Calculated properties

B1 O20 P5 Sr6 in I-4c2; r2SCAN+SOC; valence spin splitting: 0.00 meV; conduction spin splitting: 0.00 meV
I5 K2 N1 O1 Ru1 in Pnma; r2SCAN+SOC; valence spin splitting: 0.00 meV; valence spin splitting coefficient α: 0.00 eV Å; conduction spin splitting: 0.00 meV; conduction spin splitting coefficient α: 0.00 eV Å
LaScS3 (lanthanum scandium sulfide) in Pnma; r2SCAN+SOC; valence spin splitting: 0.00 meV; valence spin splitting coefficient α: 0.00 eV Å; conduction spin splitting: 0.00 meV; conduction spin splitting coefficient α: 0.00 eV Å
C15H10BrFO3S in P-1; r2SCAN+SOC; valence spin splitting: 0.00 meV; valence spin splitting coefficient α: 0.00 eV Å; conduction spin splitting: 0.00 meV; conduction spin splitting coefficient α: 0.00 eV Å
Cs3KZn2Br8 (cesium potassium zinc bromide) in P-3m1; r2SCAN+SOC; valence spin splitting: 0.00 meV; valence spin splitting coefficient α: 0.00 eV Å; conduction spin splitting: 0.00 meV; conduction spin splitting coefficient α: 0.00 eV Å
Ac4N2Se2S in C2/m; r2SCAN+SOC; valence spin splitting: 0.00 meV; valence spin splitting coefficient α: 0.00 eV Å; conduction spin splitting: 0.00 meV; conduction spin splitting coefficient α: 0.00 eV Å
C14H17FN2O2S in P21; r2SCAN+SOC; valence spin splitting: 0.00 meV; conduction spin splitting: 0.00 meV
CsAlGeSe3 in Cmcm; r2SCAN+SOC; valence spin splitting: 0.00 meV; valence spin splitting coefficient α: 0.00 eV Å; conduction spin splitting: 0.00 meV; conduction spin splitting coefficient α: 0.00 eV Å
C16H15FN2O4 in P-1; r2SCAN+SOC; valence spin splitting: 0.00 meV; valence spin splitting coefficient α: 0.00 eV Å; conduction spin splitting: 0.00 meV; conduction spin splitting coefficient α: 0.00 eV Å
PbO (lead oxide) in Imm2; r2SCAN+SOC; valence spin splitting: 60 meV; conduction spin splitting: 19 meV; conduction spin splitting coefficient α: 0.51 eV Å
KLaP4O12 in P21; r2SCAN+SOC; valence spin splitting: 4 meV; valence spin splitting coefficient α: 0.06 eV Å; conduction spin splitting: 7 meV
Na4Ba3As4 in Immm; r2SCAN+SOC; valence spin splitting: 0.00 meV; valence spin splitting coefficient α: 0.00 eV Å; conduction spin splitting: 0.00 meV; conduction spin splitting coefficient α: 0.00 eV Å